Simulation summary

1. Li4Cr5Ti3O16 (space group P2): r2SCAN+U (remark: the magnetic order is undecided) magnetization M 0.00 Bohr magnetons per atom
2. orthorhombic Na5O4Y (space group Immm): HSE formation energy from the elements -1.82 eV/atom
3. Ti3Nb (space group Pmmn): r²SCAN shear modulus G 29 GPa, Young modulus 80 GPa
4. IrSb2 (space group P-1): r2SCAN+D4 formation energy from the elements -0.17 eV/atom
5. tetragonal Al2Pd5Y (001) (space group I4/mmm): r²SCAN surface energy 1.62 J/m^2
6. tetragonal LaPRh3 (space group P4mm): r²SCAN magnetization M 0.00 Bohr magnetons per atom
7. monoclinic Lu5SbTe5 (space group C2/m): r2SCAN with the coupling to phonons linear specific heat coefficient at the r2SCAN level 9.70 mJ/(mol K²)
8. Sc3P (space group Pnma): r2SCAN+rVV10 formation energy from the elements -0.91 eV/atom